Relaxed structures from a DFT study of C on Si's site next to Mg on Si's site in SiC (P63mc); 4H polytype, on the hexagonal site of Si and the quasi-cubic site of Si

They can include metastable forms, forms that only their symmetry keeps from distorting, and reference structures, such as a clean host or a free molecule. Many lattices were held, and may come from another functional. Learned potentials proposed many of the starting structures, and made any amorphous part.

A supercell with the defect (81 C, 1 Mg and 78 Si atoms, net moment 2 μB), relaxed in HSE06:
160
Lattice="-6.1558 10.6622 0 7.6948 -2.6655 -10.0772 -12.3116 -5.3311 0" pbc="T T T"
Si -0.015 -5.336 -10.074
Si -4.618 -2.666 -10.075
Si -1.529 -2.659 -10.071
Si 7.687 -2.659 -10.075
Si -6.178 -0.023 -10.063
Si 1.573 2.665 -10.074
Si 4.617 2.653 -10.074
Si 0.021 5.342 -10.07
Si -3.056 -0.01 -10.047
C -6.157 -5.331 -8.187
C -3.078 -5.329 -8.187
C -7.693 -2.669 -8.183
C -4.614 -2.667 -8.185
C -1.534 -2.663 -8.186
C 1.537 -2.67 -8.196
C 4.617 -2.667 -8.193
C -9.23 0.001 -8.189
C -6.152 -0.004 -8.176
C -3.076 -0.004 -8.168
C -0.001 0.001 -8.192
C 3.074 -0.001 -8.194
C -10.773 2.668 -8.184
C -7.691 2.669 -8.183
C -1.548 2.675 -8.223
C 1.546 2.666 -8.188
C -6.159 5.325 -8.181
C -3.076 5.31 -8.229
C 0.006 5.334 -8.186
C -4.598 2.658 -8.079
Si -4.616 -6.216 -7.558
Si -6.153 -3.556 -7.555
Si -3.075 -3.554 -7.562
Si 0.001 -3.563 -7.56
Si -7.694 -0.888 -7.554
Si -1.536 -0.889 -7.551
Si 1.536 -0.893 -7.564
Si 4.609 -0.892 -7.569
Si -9.227 1.78 -7.56
Si -6.134 1.788 -7.554
Si -0.003 1.782 -7.572
Si 3.079 1.774 -7.556
Si -4.617 4.413 -7.562
Si -1.54 4.441 -7.572
Si 1.544 4.444 -7.558
Si -3.082 7.095 -7.581
Si 0.001 7.11 -7.56
Si -4.618 -0.898 -7.539
Si -3.091 1.787 -7.547
Si -7.701 4.443 -7.545
C -7.717 -6.233 -5.684
C -9.234 -3.559 -5.663
C -6.153 -3.563 -5.654
C -3.068 -3.549 -5.671
C -10.774 -0.889 -5.663
C -7.698 -0.893 -5.663
C -1.538 -0.89 -5.659
C 1.528 -0.894 -5.673
C -12.315 1.777 -5.666
C -9.237 1.776 -5.665
C -0.002 1.78 -5.673
C -10.779 4.45 -5.656
C -4.625 4.45 -5.655
C -1.545 4.438 -5.672
C -6.158 7.106 -5.664
C -3.087 7.094 -5.684
C -4.618 -0.917 -5.625
C -6.172 1.765 -5.643
C -3.064 1.763 -5.644
C -7.72 4.454 -5.628
Si -6.177 -5.343 -5.058
Si -10.771 2.667 -5.051
Si -4.619 2.66 -5.053
Si -1.554 7.984 -5.06
Si -7.693 -2.667 -5.044
Si -4.6 -2.712 -5.01
Si -1.528 -2.662 -5.042
Si -9.233 0.001 -5.043
Si -6.159 -0.01 -5.029
Si -3.075 -0.006 -5.033
Si -0.002 0.003 -5.045
Si 3.064 -0.007 -5.05
Si -7.703 2.668 -5.031
Si -1.539 2.662 -5.037
Si 1.54 2.665 -5.042
Si -6.158 5.332 -5.038
Si -3.087 5.324 -5.044
Si -0.004 5.33 -5.045
Si -9.263 5.368 -5.012
Si -4.618 7.992 -5.049
C -9.275 -5.345 -3.171
C -10.768 -2.664 -3.15
C -7.686 -2.666 -3.166
C -12.311 0.002 -3.152
C -9.231 0.003 -3.153
C -0.006 0.006 -3.154
C -13.884 2.631 -3.175
C -10.766 2.674 -3.166
C -4.625 2.656 -3.152
C -12.531 5.209 -3.213
C -3.085 5.317 -3.153
C -4.615 7.991 -3.155
C -4.535 -2.837 -3.075
C -6.142 -0.04 -3.139
C -3.081 -0.008 -3.146
C -7.72 2.697 -3.14
C -1.537 2.667 -3.147
C -6.161 5.33 -3.149
C -9.337 5.484 -3.075
C -7.668 8.01 -3.149
Si -12.336 3.493 -2.553
Si -10.785 -4.44 -2.516
Si -7.762 -4.428 -2.519
Si -12.306 -1.775 -2.518
Si -9.225 -1.773 -2.52
Si -6.132 -1.843 -2.498
Si -3.03 -1.766 -2.503
Si -13.86 0.87 -2.522
Si -10.767 0.894 -2.525
Si -7.695 0.888 -2.518
Si -4.62 0.881 -2.519
Si -1.538 0.892 -2.517
Si -3.084 3.545 -2.522
Si -15.394 3.551 -2.525
Si -9.273 3.608 -2.499
Si -6.158 3.555 -2.52
Si -4.612 6.218 -2.52
Si -7.657 6.253 -2.503
Si -6.137 8.897 -2.521
C -10.289 6.495 -2.375
C -10.443 6.405 -0.969
C -12.311 3.319 -0.707
C -14.007 6.307 -0.699
C -10.8 -4.441 -0.621
C -12.309 -1.771 -0.622
C -9.244 -1.753 -0.625
C -6.16 -1.78 -0.618
C -13.859 0.865 -0.624
C -10.767 0.882 -0.626
C -7.691 0.893 -0.625
C -4.618 0.888 -0.624
C -1.537 0.903 -0.623
C -3.08 3.547 -0.624
C -15.386 3.558 -0.625
C -9.23 3.555 -0.616
C -6.151 3.557 -0.625
C -7.63 6.231 -0.62
C -4.597 6.222 -0.624
C -9.194 8.93 -0.621
C -6.144 8.894 -0.624
Mg -12.216 5.406 -0.119
Si -13.848 -2.658 -0.002
Si -10.774 -2.666 -0.002
Si -6.157 -0.001 -0.005
Si -3.068 0.025 0
Si -16.921 2.668 -0.001
Si -7.686 2.665 -0.002
Si -4.618 2.662 -0.005
Si -15.398 5.347 -0.004
Si -9.173 5.335 -0.043
Si -10.744 8.044 -0.048

A supercell with the defect (81 C, 1 Mg and 78 Si atoms), relaxed in HSE06:
160
Lattice="-6.1558 10.6622 0 7.6948 -2.6655 -10.0772 -12.3116 -5.3311 0" pbc="T T T"
Si -0.015 -5.336 -10.074
Si -4.618 -2.666 -10.075
Si -1.529 -2.659 -10.07
Si 7.687 -2.658 -10.075
Si -6.179 -0.024 -10.062
Si 1.573 2.665 -10.073
Si 4.617 2.653 -10.074
Si 0.021 5.342 -10.07
Si -3.055 -0.011 -10.046
C -6.157 -5.331 -8.187
C -3.078 -5.329 -8.187
C -7.692 -2.668 -8.183
C -4.614 -2.667 -8.185
C -1.534 -2.663 -8.185
C 1.537 -2.67 -8.196
C 4.617 -2.667 -8.193
C -9.23 0.001 -8.189
C -6.152 -0.004 -8.175
C -3.076 -0.004 -8.167
C 0 0.001 -8.192
C 3.074 -0.001 -8.194
C -10.773 2.668 -8.184
C -7.691 2.669 -8.182
C -1.547 2.675 -8.223
C 1.546 2.666 -8.187
C -6.159 5.325 -8.181
C -3.075 5.31 -8.229
C 0.006 5.334 -8.186
C -4.598 2.657 -8.079
Si -4.616 -6.216 -7.557
Si -6.153 -3.556 -7.554
Si -3.074 -3.554 -7.562
Si 0.002 -3.563 -7.56
Si -7.694 -0.888 -7.554
Si -1.536 -0.889 -7.551
Si 1.536 -0.893 -7.564
Si 4.609 -0.892 -7.569
Si -9.227 1.78 -7.56
Si -6.134 1.788 -7.554
Si -0.003 1.782 -7.572
Si 3.079 1.774 -7.556
Si -4.617 4.413 -7.562
Si -1.54 4.441 -7.572
Si 1.544 4.444 -7.558
Si -3.081 7.095 -7.581
Si 0.001 7.11 -7.559
Si -4.618 -0.899 -7.539
Si -3.091 1.787 -7.547
Si -7.701 4.443 -7.545
C -7.717 -6.233 -5.683
C -9.234 -3.559 -5.663
C -6.153 -3.563 -5.654
C -3.067 -3.548 -5.67
C -10.774 -0.889 -5.663
C -7.698 -0.892 -5.663
C -1.538 -0.89 -5.659
C 1.528 -0.894 -5.673
C -12.315 1.777 -5.665
C -9.237 1.776 -5.665
C -0.002 1.78 -5.672
C -10.779 4.45 -5.655
C -4.624 4.45 -5.655
C -1.545 4.438 -5.671
C -6.157 7.106 -5.664
C -3.087 7.094 -5.684
C -4.618 -0.917 -5.625
C -6.172 1.765 -5.643
C -3.064 1.763 -5.644
C -7.72 4.454 -5.628
Si -6.177 -5.343 -5.057
Si -10.771 2.667 -5.051
Si -4.619 2.66 -5.053
Si -1.553 7.985 -5.059
Si -7.693 -2.666 -5.044
Si -4.6 -2.712 -5.009
Si -1.528 -2.662 -5.042
Si -9.233 0.001 -5.043
Si -6.159 -0.01 -5.028
Si -3.075 -0.006 -5.032
Si -0.002 0.003 -5.045
Si 3.064 -0.007 -5.049
Si -7.703 2.668 -5.03
Si -1.539 2.662 -5.037
Si 1.54 2.666 -5.042
Si -6.158 5.332 -5.038
Si -3.087 5.324 -5.044
Si -0.003 5.33 -5.045
Si -9.263 5.368 -5.012
Si -4.618 7.992 -5.048
C -9.275 -5.344 -3.171
C -7.686 -2.665 -3.166
C -12.31 0.002 -3.152
C -9.231 0.003 -3.153
C -0.006 0.006 -3.154
C -13.883 2.632 -3.174
C -10.766 2.674 -3.166
C -4.625 2.657 -3.152
C -12.531 5.21 -3.213
C -3.085 5.318 -3.153
C -4.615 7.991 -3.155
C -4.535 -2.838 -3.074
C -10.768 -2.663 -3.15
C -6.142 -0.04 -3.139
C -3.081 -0.008 -3.145
C -7.719 2.697 -3.14
C -1.536 2.667 -3.147
C -6.16 5.33 -3.149
C -9.337 5.484 -3.075
C -7.667 8.01 -3.149
Si -12.334 3.495 -2.553
Si -10.785 -4.44 -2.516
Si -7.762 -4.428 -2.519
Si -12.306 -1.775 -2.518
Si -9.225 -1.773 -2.52
Si -6.132 -1.843 -2.498
Si -3.03 -1.766 -2.502
Si -13.86 0.871 -2.522
Si -10.767 0.894 -2.525
Si -7.695 0.888 -2.518
Si -4.619 0.881 -2.519
Si -1.538 0.892 -2.517
Si -3.083 3.545 -2.521
Si -15.393 3.551 -2.525
Si -9.272 3.608 -2.499
Si -6.158 3.555 -2.52
Si -4.611 6.218 -2.519
Si -7.657 6.253 -2.503
Si -6.137 8.897 -2.521
C -10.289 6.495 -2.375
C -10.442 6.404 -0.969
C -12.311 3.318 -0.705
C -14.007 6.307 -0.699
C -10.8 -4.441 -0.621
C -12.309 -1.771 -0.622
C -9.244 -1.753 -0.625
C -6.16 -1.78 -0.618
C -13.859 0.865 -0.624
C -10.767 0.882 -0.626
C -7.69 0.893 -0.625
C -4.618 0.888 -0.624
C -1.537 0.903 -0.623
C -3.08 3.548 -0.624
C -15.386 3.558 -0.625
C -9.23 3.554 -0.615
C -6.15 3.557 -0.624
C -7.63 6.231 -0.619
C -4.597 6.222 -0.623
C -9.194 8.929 -0.621
C -6.144 8.894 -0.624
Mg -12.217 5.406 -0.12
Si -13.848 -2.658 -0.001
Si -10.774 -2.666 -0.002
Si -6.157 -0.001 -0.005
Si -3.068 0.025 0
Si -16.921 2.669 -0.001
Si -7.685 2.665 -0.001
Si -4.618 2.662 -0.004
Si -15.397 5.348 -0.004
Si -9.172 5.335 -0.043
Si -10.744 8.043 -0.048
